Computed values

the gas-phase reaction CH3NC(CH3)NCH2 → CH3NCCH2 + CH2NH / RPBE//PBE0-D3(BJ) (remark: not checked against measurements) / reaction enthalpy at 298 K 90.2 kJ/mol
CoCl2(10-14) with one added CoCl2 unit, reaction Co(py)* + 2 Cl* → CoCl2(py)(g) (py = pyridine) at the added Co atom (originally bonded to 4 Cl), A = 1.49 nm² per surface cell / RPBE//r²SCAN+rVV10 (remark: not checked against measurements; its electronic state is in doubt) / desorption energy of the etch product 0.37 eV
amorphous In-Ga-Zn oxide (In:Ga:Zn = 2:1:1), Zn atom (bonded to 3 O and 1 H; to 5 O without the defect; 1.88 Å from the defect) at an O vacancy holding two H (charge 0; as two H on metals; the missing O was bonded to 2 Ga and 1 Zn; nearest metals Ga at 1.9 Å, Zn at 1.9 Å, Ga at 2.2 Å, Ga at 2.8 Å and In at 3.6 Å) / HSE06 on r²SCAN geometries (remark: such values missed their lab check; a learned potential made the glass; includes a lasting rearrangement of the glass; the sign means little, as η is near 1) / quadrupole coupling C_Q of ⁶⁷Zn -34.1 MHz
Si dangling bond (backed by two N and one O) with added OH near the interface of Si4O5N2 on Si(001), 1.9 Å deep in a-Si4O5N2, measured from interface 1 / DFT (r2SCAN) (remark: one site in one model; the site was built around H, so may be tight; a lower structure may be missing; not checked against measurements) / passivation reaction energy (negative if exothermic) exchanging atoms with O2 molecules and H2 molecules (Fermi level at mid-gap of Si) -4.90 eV / passivation reaction energy (negative if exothermic) from H2O, releasing 1/2 H2 (Fermi level at mid-gap of Si) -2.42 eV
H-covered GaN(0001) surface with (2×2) periodicity and N adatoms, neutral Be atom on Ga's site, lateral cell area of 1.05 nm² / rev-vdW-DF2//r²SCAN+rVV10 (remark: r2SCAN+rVV10 missed its lab check; may include the trapping of the dopant's carrier; the polar slab has an unscreened field) / segregation energy from the fifth atomic layer to the top atomic layer (a covered site) (negative if favourable) 0.20 eV
the reaction CH2CCHC* → CH2CCC* + H* on Sc/Si-terminated ScSi(010) (axes c < a < b) / harmonic transition-state theory on RPBE//rev-vdW-DF2 / log10 of the forward rate constant in s⁻¹ (200 °C) 0.9 / log10 of the forward rate constant in s⁻¹ (300 °C) 3.0 / log10 of the forward rate constant in s⁻¹ (400 °C) 4.5 / log10 of the backward rate constant in s⁻¹ (300 °C, per site at unit coverages) 4.1
uncovered (111) face of aluminum, Al atom (bonded to 3 Cl, and to Al of the surface) of intact adsorbed AlCl3, adsorbed at a surface density of 0.91 × 10¹⁴ per cm² / RPBE ΔSCF on r²SCAN+rVV10 geometries (remark: its lab check passed, but had no case like this) / core-level Al 2p3/2 binding energy (from the Fermi level, calibrated to one measured line) 73.95 eV / core-level Al 2p3/2 binding-energy shift (relative to the substrate's own line) 1.31 eV
slab model of the orthorhombic Pca21 Hf0.5Zr0.5O2 (101) surface (free-standing, 8 cation layers), polar axis c, Hf and Zr in alternate planes, at -1.5% biaxial strain, bare, faces named by its polarization as cut / r²SCAN on r²SCAN+rVV10 geometries (remark: not checked against measurements; the film left that phase as it relaxed, and what it became depends on the search) / excess energy per surface area (mean of both faces, relative to the equally strained crystal) 1.921 J/m² / energy relative to the bulk monoclinic (P21/c) phase without strain 614.6 meV per cation / vacuum level at the polarization's positive face minus that at its negative face 0.19 eV
N on O's site in amorphous InGaZnO4, at an O site originally bonded to Ga at 1.81 Å, Zn at 2.00 Å, In at 2.10 Å / DFT (r2SCAN) (remark: a learned potential made the glass; not checked against measurements, and a related check on crystals missed; one site in one model) / transition level above valence band (+1/-1) 0.66 eV
B3 aluminium arsenide, tin substituting for aluminum (Sn_Al) / HSE06 + a hydrogenic model with r²SCAN's band mass (remark: this method missed its lab check) / transition level above valence band (+1/0) 2.05 eV / transition level below conduction band (+1/0) 0.04 eV
glassy Si4O5N2, reaction Si-N + NH3 → Si-NH2 + H-N of one molecule with one Si-N bond, search over bonds of this kind, lowest result / r²SCAN+rVV10 (remark: this method missed its lab check on reaction energies; a learned potential made the glass) / reaction energy (from the free gas and the empty glass, negative if favourable) -1.88 eV
hexagonal Ti2AlN (space group P6_3/mmc), copper substituting for titanium (Cu_Ti) / optB86b-vdW on r²SCAN geometries (remark: not checked against measurements) / solution energy (against bulk Cu and bulk Ti) 2.96 eV
gaseous Ta(tBu)F4, name: (tert-butyl)tetrafluorotantalum / ωB97M-V without VV10//ωB97X-D3(BJ) (remark: not checked against measurements) / mean static electronic polarizability 13.6 Å³
dried a-SiO2 slab with a free OH coverage of 1.4 nm⁻² and strained Si exposed at the surface, C atom (bonded to H, N and C) of intact adsorbed pyrrole, adsorbed at a surface density of 0.69 × 10¹⁴ per cm² / HSE06 ΔSCF on r²SCAN+rVV10 geometries (remark: its lab check passed, but had no case like this; one small patch, and a learned potential made the glass; the surface is metastable, as it has a lower form; less sure, as electrons probably drifted into a level that the hole pulls down) / core-level C 1s binding energy (from the vacuum level of the adsorbate-free surface, calibrated to one measured line) 292.87 eV
Hf0.5Zr0.5O2 in the tetragonal P42/nmc phase with 6.25% titanium substitution on the cation sublattice, lattice-matched to the polar phase's (111) plane under 0% biaxial strain, own minimum-energy orientation, cation disorder from a single Hf15Zr15Ti2O64 SQS / DFT (PBEsol) (remark: the same calculation in r2SCAN+rVV10 missed its lab check) / energy relative to the polar Pca21 film 36.3 meV per formula unit
clean (0001) facet of Ru, reaction [C2H3O2]* + HfI4 → I* + [C2H3O2]HfI3* at a full inhibitor layer of acetic acid (bound by AcOH → C2H3O2* + ½ H2; 7.6 per nm²), less one molecule per cell,, supercell area 1.57 nm², p_gas = 10 Pa / transition-state theory on optB88-vdW//r²SCAN+rVV10 (remark: not checked against measurements; a higher saddle may lie on the way; from a constrained structure, not a true saddle; the top may be a constrained point on the way into the layer; with estimated vibrations) / log10 of the rate constant of the reaction from the adsorbed state in s⁻¹ (250 °C) 6.6
amorphous ternary oxide containing indium and gallium in a mole ratio of 1 to 2, Ga atom (bonded to 4 O at 1.83 to 1.98 Å), sample 2, generated by quenching, no defect introduced / DFT (r2SCAN) (remark: such values missed their lab check; a learned potential made the glass) / quadrupole coupling C_Q of ⁷¹Ga 28.1 MHz / field-gradient asymmetry η 0.26
product complex of the gas-phase protolysis Rh(C2H4)2(acac) + CH3OH → Rh(C2H4)2(CH3O) + Hacac, singlet; Hacac: acetylacetone (enol), acac: acetylacetonate / ωB97M-V//ωB97X-D3(BJ) (remark: not checked against measurements) / enthalpy at 298 K relative to the separated reactants 58.9 kJ/mol
Mg-doped layered hexagonal ZnO (66.7% of cation sites, layers held flat), wz (0001) in-plane lattice, ε∥ = -1%, 1 SQS, Mg32Zn16O48 / HSE06 on r²SCAN+rVV10 geometries (remark: this method missed its lab check) / calculated band gap (counting any defect levels) 4.5 eV
amorphous indium gallium zinc oxide with an atomic ratio of In:Ga:Zn = 1:1:2, O atom (bonded to 1 In, 1 Ga and 2 Zn; 2.39 Å from the defect) at an O vacancy holding one H (charge -1; as H on metal; the missing O was bonded to 1 In, 1 Ga and 2 Zn; nearest metals In at 1.7 Å, In at 2.1 Å, Zn at 2.2 Å, Ga at 2.7 Å and Zn at 3.2 Å) / LAK on r²SCAN geometries (remark: such values missed their lab check; a learned potential made the glass; metals trap two of the electrons, and in HSE06 such forms are almost never as stable as charge +1; includes a lasting rearrangement of the glass) / quadrupole coupling C_Q of ¹⁷O 3.05 MHz
tetragonal lead(II) titanate, arsenic interstitial defect (As_i) / hybrid DFT (HSE06) (remark: a lower state may be missing; a further charge may be stable; this method missed its lab check) / highest stable charge 5 e / lowest stable charge -1 e
amorphous Al2O3 with 7.2 OH per nm², reaction [C4H7O2]* + Mo(CO)6 → [C4H7O2]Mo(CO)5* + CO at a full inhibitor layer of butanoic acid (bound by nPrCOOH + OH* → C4H7O2* + H2O; 4.5 per nm²), 1.11 nm² cell, gas at 10 Pa / transition-state theory on rev-vdW-DF2//r²SCAN+rVV10 (remark: not checked against measurements; one patch of a glass that a learned potential made; the slab has a lower form; with estimated vibrations) / log10 of the net rate per site in s⁻¹, ignoring competing reactions (150 °C) -16.1 / log10 of the net rate per site in s⁻¹, ignoring competing reactions (250 °C) -13.1 / log10 of the net rate per site in s⁻¹, ignoring competing reactions (350 °C) -11.0
β-Si3N4(0001) (NH2: 6.0 nm⁻², NH: 6.0 nm⁻²), etch step (*N)2(*NH)Si(SH) + H2O(g) → (*N)2(*NH)Si(OH) + H2S(g) (H2O replacing SH), 1.50 nm² slab model / HSE06-D3(BJ)//r²SCAN+rVV10 / lowest unoccupied level of the slab (after the step, with any gaseous product gone, relative to vacuum) -0.69 eV
In adatom on a free-standing 1H-MoTe2 monolayer with a V_Te2 column vacancy (top and bottom Te of the same column missing) / RPBE on r²SCAN+rVV10 geometries (remark: not checked against measurements; the top is a crossing of two electronic states; assumes that the spin changes freely; leaving the opening costs more) / barrier to pass through the sheet from where it lands 1.38 eV / barrier to pass through the sheet from its deepest site 0.98 eV